Simulation summary

r²SCAN on r²SCAN+rVV10 geometries gives a Si atom (in SiH3; bonded to 3 H, and to Si of the surface) of reacted Si2H6 (split into SiH3 (on Si) and H4OSi (with OH from the slab, with no bond to the surface)) on silicon (100) surface (2×1) whose dimers each carry one hydrogen atom and one OH group, with all the groups on the same side of the row (coverage 0.85 per nm²) (remark: other products may be lower) a Bader charge of Si (ground state) of 1.95 e, a Bader charge of Si (with the core hole, counting its charge) of 0.87 e and an adsorbate's gain of Bader electrons with the core hole (which overstates the charge transfer) of 0.86. r²SCAN on r²SCAN+rVV10 geometries predicts that a surface Si atom (bonded to 2 Co and Si, and to O of the adsorbate; 0.1 Å above the adsorbate-free surface's top heavy atom) beside reacted N2O (split into N2 (on Co) and O (on Si)) on bare CoSi2(111), ending in a Si-Co-Si trilayer (coverage 0.91 per nm²) (remark: other products may be lower) has a Bader charge of Si (ground state) of 1.11 e and a Bader charge of Si (with the core hole, counting its charge) of 0.44 e. r²SCAN on r²SCAN+rVV10 geometries gives a Si atom (bonded to N and 3 C) of intact adsorbed SiMe3(NMe2) on Ru(0001) slab with an ordered (2×2) overlayer of O adatoms in threefold hcp positions (¼ monolayer) (coverage 0.99 per nm²) a Bader charge of Si (ground state) of 2.84 e. r²SCAN on r²SCAN+rVV10 geometries gives a surface Si atom (bonded to 2 Si and 3 Ti, and to F of the adsorbate; level with the adsorbate-free surface's top heavy atom; one of 2 alike) beside reacted octafluorocyclobutane (split into F (on Ti), C4F5 (on Ti) and 2 × F (on Si and Ti)) on bare C54-TiSi2(001) (coverage 0.64 per nm²) (remark: the thin slab distorts; the surface is metastable, as it has a lower form; other products may be lower) a Bader charge of Si (ground state) of 0.15 e and a Bader charge of Si (with the core hole, counting its charge) of -0.32 e. r²SCAN on r²SCAN+rVV10 geometries predicts that a Si atom (in C2H7OSi; bonded to O and 2 C, and to O of the surface) of the adsorbed product of the step O-SiMe2(NMe2)* + H2O → O-SiMe2(OH)* + HNMe2 (earlier: SiMe2(NMe2)2 binds at O-H and loses NMe2 as HNMe2) on amorphous SiO2 with 4.1 OH per nm² (coverage 0.69 per nm²) (remark: one small patch, and a learned potential made the glass; the surface is metastable, as it has a lower form; the product may have lower forms) has a Bader charge of Si (ground state) of 3.01 e, a Bader charge of Si (with the core hole, counting its charge) of 2.54 e and an adsorbate's gain of Bader electrons with the core hole (which overstates the charge transfer) of 0.21. r²SCAN on r²SCAN+rVV10 geometries predicts that a Si atom (in H8NSi3; bonded to 3 H and N; Si-N 1.77 Å) of reacted trisilylamine (split into H8NSi3 (on O and Zn) and H (on Ga)) on bare amorphous InGaZnO4 (coverage 0.86 per nm²) (remark: one small patch, and a learned potential made the glass; other products may be lower) has a Bader charge of Si (ground state) of 2.72 e, a Bader charge of Si (with the core hole, counting its charge) of 1.95 e and an adsorbate's gain of Bader electrons with the core hole (which overstates the charge transfer) of 0.18. r2SCAN predicts that interstitial silicon (Si_i) diffusion in Ti2CN (I41/amd, No. 141) (an ordered alloy) has a Bader charge of Si (in the lowest state) of 2.81 e, a magnetic moment of Si (in the lowest state) of 0.0 μB, a relaxation volume (in the lowest state) of 18.7 Å³, a shortest Si-N distance (in the lowest state) of 1.75 Å, a shortest Si-C distance (in the lowest state) of 1.81 Å and a shortest Si-Ti distance (in the lowest state) of 2.26 Å. r²SCAN on r²SCAN+rVV10 geometries predicts that a Si atom (in Cl3Si; bonded to 3 Cl, and to 2 O of the surface) of the adsorbed product of the step O-H* + SiCl4 → O-SiCl3* + HCl on hydroxylated monoclinic HfO2(-111), with 2.3 terminal OH and 2.3 bridging OH per nm² (coverage 0.76 per nm²) (remark: the product may have lower forms) has a Bader charge of Si (ground state) of 3.00 e, a Bader charge of Si (with the core hole, counting its charge) of 2.58 e and an adsorbate's gain of Bader electrons with the core hole (which overstates the charge transfer) of 0.47. r²SCAN on r²SCAN+rVV10 geometries gives a Si atom (bonded to 3 Cl and Si; one of 2 alike) of intact adsorbed Si2Cl6 on clean (010) face of orthorhombic NiSi (Pnma, shortest axis b) (coverage 0.89 per nm²) (remark: the thin slab distorts; the surface is metastable, as it has a lower form; at best metastable, as a reacted form is lower) a Bader charge of Si (ground state) of 2.22 e, a Bader charge of Si (with the core hole, counting its charge) of 1.19 e and an adsorbate's gain of Bader electrons with the core hole (which overstates the charge transfer) of 0.76. r2SCAN gives the vacancy–silicon complex (V_O–Si_Ge) in tetragonal GeO2 (charge 0, atom: Si with 5 O at 1.67 to 1.76 Å, part of the defect) (remark: the vacancy's electrons may be shared out unevenly) a Bader charge of Si (ground state) of 3.20 e. r2SCAN predicts that the carbon–arsenic complex (C_i–As_Si) in 4H-SiC (4H polytype, charge -1, on the Si site with 4 C at 1.89 to 1.90 Å, atom: Si with 5 C at 1.86 to 1.96 Å, 2.0 Å from the defect) has a Bader charge of Si (ground state) of 2.79 e and a change in the Bader charge of Si (from the perfect crystal) of 0.06 e. r2SCAN gives a germanium-for-nitrogen substitution in β-Si3N4 (charge +3, on the N site with 3 Si at 1.73 to 1.74 Å, atom: Si with 3 N at 1.71 to 1.75 Å, 1.7 Å from the defect) (remark: the vacancy's electrons may be shared out unevenly) a Bader charge of Si (ground state) of 2.39 e and a change in the Bader charge of Si (from the perfect crystal) of -0.72 e. r²SCAN on r²SCAN+rVV10 geometries predicts that a Si atom (in C3H9Si; bonded to 3 C, and to O of the surface) of the adsorbed product of the step O-H* + SiMe3Cl → O-SiMe3* + HCl on hydroxylated α-Al2O3(0001) termination with 15.3 μ-OH/nm² (coverage 0.73 per nm²) (remark: the product may have lower forms) has a Bader charge of Si (ground state) of 2.91 e, a Bader charge of Si (with the core hole, counting its charge) of 2.22 e and an adsorbate's gain of Bader electrons with the core hole (which overstates the charge transfer) of 0.26. r²SCAN on r²SCAN+rVV10 geometries gives a surface Si atom (bonded to Si and Ge, and to 2 O of the adsorbate; 2.5 Å below the adsorbate-free surface's top heavy atom) beside reacted O3 (split into 3 × O (on Si)) on Si0.5Ge0.5(100), with OH on each dimer's Si and H on its Ge, on alternate sides of the row (coverage 0.82 per nm²) (remark: one random arrangement of the alloy; other products may be lower) a Bader charge of Si (ground state) of 1.74 e and a Bader charge of Si (with the core hole, counting its charge) of 1.14 e. r2SCAN gives Si_Ru at the (112) APB in RuAl (Pm-3m, No. 221) (with a shift of 1/2[11-1], after sliding sideways from the ideal structure) a Bader charge of Si (on the site nearest the fault plane) of -0.22 e, a distance from Si to its nearest atom (on the site nearest the fault plane) of 2.424 Å, a Bader charge of Si (far from the fault) of -0.92 e, a distance from Si to its nearest atom (far from the fault) of 2.688 Å and a relaxation volume (far from the fault) of 1.0 Å³. r2SCAN gives oxygen on the nitrogen site in sinoite (Si2N2O) (charge -1, atom: Si with 2 O at 1.70 to 1.71 Å, 2 N at 1.83 to 1.85 Å and 1 Si at 2.49 Å, 1.4 Å from the defect) (remark: the vacancy's electrons may be shared out unevenly) a Bader charge of Si (ground state) of 2.77 e and a change in the Bader charge of Si (from the perfect crystal) of -0.36 e. r2SCAN predicts that As on Ge's site next to Si on Ge's site in diamond-cubic Ge (Fd-3m) (at the measured lattice, charge +1, atom: Si with 3 Ge at 2.41 Å and 1 As at 2.43 Å, part of the defect) has a Bader charge of Si (ground state) of 0.48 e. r2SCAN gives silicon diffusion via vacancies in HfN (Fm-3m, No. 225) (on N's site, paired with a vacancy of N) a Bader charge of Si (in the lowest state) of -1.75 e, a magnetic moment of Si (in the lowest state) of 0.0 μB, a relaxation volume (in the lowest state) of 12.9 Å³ and a shortest Si-Hf distance (in the lowest state) of 2.40 Å. r2SCAN predicts that Si migration by the vacancy mechanism in Re (P63/mmc) (on Re's site, paired with a vacancy of Re) has a Bader charge of Si (at the transition state) of 0.01 e, a magnetic moment of Si (at the transition state) of 0.0 μB, a relaxation volume (at the transition state) of -5.3 Å³ and a shortest Si-Re distance (at the transition state) of 2.55 Å. r2SCAN gives Pt-site Si at the energy barrier top for 1/6[11-2] shear on (111) in Pt (Fm-3m, No. 225) a Bader charge of Si (on the site nearest the fault plane) of 1.46 e, a distance from Si to its nearest atom (on the site nearest the fault plane) of 2.446 Å, a Bader charge of Si (far from the fault) of 1.07 e, a distance from Si to its nearest atom (far from the fault) of 2.701 Å and a relaxation volume (far from the fault) of -2.9 Å³. r2SCAN gives silicon diffusion via vacancies in ZrN (Fm-3m, No. 225) (on Zr's site, paired with a vacancy of Zr) a Bader charge of Si (at the transition state) of 3.07 e, a magnetic moment of Si (at the transition state) of 0.0 μB, a relaxation volume (at the transition state) of -0.1 Å³ and a shortest Si-N distance (at the transition state) of 1.73 Å.